| crystal | space group | theory | paramagnetic Curie temperature θ<sub>p</sub> [K] | measured |
|---|---|---|---|---|
| tetragonal Sr<sub>2</sub>IrO<sub>4</sub> | I4/mmm, #139 | DFT-r2SCAN | 374 | Sr2IrO4 (I41/acd): Curie-Weiss temperature = 236 K (single crystal, magnetization) |
| monoclinic Fe<sub>3</sub>O<sub>2</sub>F<sub>4</sub> | Pm, #6 | r2SCAN+U | -772 | - |